Simulation summary

We ran r2SCAN+rVV10 on the reaction Zr(NMe2)4 → Zr(NMe2)3* + NMe2* (Zr(NMe2)4 = tetrakis(dimethylamido)zirconium) on pristine Ru(0001) (1.01 nm² supercell) (remark: not checked against measurements) and found that its energy of the adsorbed products relative to the separated reactants is -4.07 eV.